According to rev-vdW-DF2, nickel (111) substrate carrying an adsorbed layer of atomic hydrogen (0.85 nm² of surface per periodic cell) (remark: not checked against measurements) has a mean energy of formation per adsorbate from H2(g) at 1.2 per nm² of -0.54 eV, a mean energy of formation per adsorbate from H2(g) at 4.7 per nm² of -0.56 eV, a mean energy of formation per adsorbate from H2(g) at 7.1 per nm² of -0.56 eV, a mean energy of formation per adsorbate from H2(g) at 9.4 per nm² of -0.56 eV, a mean energy of formation per adsorbate from H2(g) at 11.8 per nm² of -0.55 eV and a mean energy of formation per adsorbate from H2(g) at 14.2 per nm² of -0.54 eV.

At the RPBE//rev-vdW-DF2 level, CN adsorbed on Mo(111) (1.2 nm² of surface per periodic cell) (remark: the surface itself rearranges) shows a mean formation energy per adsorbate at 11.6 per nm², referenced to CH4(g), NH3(g) and H2(g) of 2.25 eV and a mean formation energy per adsorbate at 15.0 per nm², referenced to CH4(g), NH3(g) and H2(g) of 2.61 eV.

According to optB88-vdW//rev-vdW-DF2, C-covered Ti5Si3(0001) surface with Si/Ti termination (atomic C adlayer) (1.44 nm² of surface per periodic cell) (remark: not checked against measurements; the program warned about an electronic state) has an E_form per adsorbate (mean, 0.7 nm⁻², reference states CH4(g), H2(g)) of -1.41 eV.

According to optB88-vdW//rev-vdW-DF2, an adlayer of EtCp on Ir(211) (1.82 nm² cell) (remark: not checked against measurements; a forced packing, past saturation) has an E_form per adsorbate (mean, 3.8 nm⁻², reference states CH4(g), H2(g)) of 5.62 eV and an E_form per adsorbate (mean, 4.4 nm⁻², reference states CH4(g), H2(g)) of 5.93 eV.

At the rev-vdW-DF2 level, an adsorbed layer of oxygen atoms on the Si termination of C49-TiSi2(021) (lattice constants a < c < b) (1.36 nm² of surface per periodic cell) (remark: not checked against measurements; the surface itself rearranges; lies above a mixture of thinner and denser layers in rev-vdW-DF2) shows a mean energy of formation per adsorbate from O2(g) at 9.6 per nm² of -3.63 eV and a mean energy of formation per adsorbate from O2(g) at 11.1 per nm² of -3.62 eV.

According to RPBE//rev-vdW-DF2, an adlayer of CN on Si-terminated Mo5Si3(110) (1.01 nm² cell) (remark: not checked against measurements; the surface itself rearranges; at best metastable in rev-vdW-DF2; may be far too high, as forms that rebuild the surface were set aside) has a mean formation energy per adsorbate at 13.9 per nm², referenced to CH4(g), NH3(g) and H2(g) of 3.69 eV and a mean formation energy per adsorbate at 14.9 per nm², referenced to CH4(g), NH3(g) and H2(g) of 3.89 eV.

At the optB88-vdW//rev-vdW-DF2 level, Si-terminated TiSi(210) (unit cell with b < c < a) with an adsorbed layer of CH3CH(CH3)O (0.97 nm² of surface per periodic cell) (remark: not checked against measurements; the surface itself rearranges; at best metastable in rev-vdW-DF2; a forced packing, past saturation) shows a mean formation energy per adsorbate at 7.2 per nm², referenced to CH4(g), H2O(g) and H2(g) of 1.86 eV.

According to r²SCAN+rVV10//rev-vdW-DF2, an adlayer of EtCp on Si-terminated CoSi2(111) (1.12 nm² of surface per periodic cell) (remark: not checked against measurements; a forced packing, past saturation) has an E_form per adsorbate (mean, 5.4 nm⁻², reference states CH4(g), H2(g)) of 8.23 eV.

At the rev-vdW-DF2 level, atomic Al adsorbed on Al-terminated Al3Ta(110) (1.4 nm² of surface per periodic cell) (remark: not checked against measurements; lies above a mixture of thinner and denser layers in rev-vdW-DF2) shows an adsorbate formation energy averaged over the layer, 15.1 nm⁻², taking Al(s) as the zero of energy for Al of 0.02 eV.

At the optB88-vdW//rev-vdW-DF2 level, Cp/Al3Sc(111) (Al/Sc-terminated) (2.03 nm² of surface per periodic cell) (remark: not checked against measurements; the surface itself rearranges; at best metastable in rev-vdW-DF2; a forced packing, past saturation) shows an E_form per adsorbate (mean, 3.9 nm⁻², reference states CH4(g), H2(g)) of 5.03 eV.

At the optB88-vdW//rev-vdW-DF2 level, an adlayer of CoCp on Al/Co-terminated CoAl(110) (0.91 nm² cell) (remark: not checked against measurements; the program warned about an electronic state) shows an E_f per adsorbate at 2.2 nm⁻² (average, referenced to Co(s), CH4(g) and H2(g)) of 4.86 eV.

At the optB88-vdW//rev-vdW-DF2 level, rhodium (211) substrate carrying an adsorbed layer of atomic nitrogen (1.07 nm² of surface per periodic cell) shows a mean energy of formation per adsorbate from N2(g) at 0.9 per nm² of -0.58 eV, a mean energy of formation per adsorbate from N2(g) at 3.7 per nm² of -0.37 eV, a mean energy of formation per adsorbate from N2(g) at 5.6 per nm² of -0.22 eV and a mean energy of formation per adsorbate from N2(g) at 7.5 per nm² of -0.08 eV.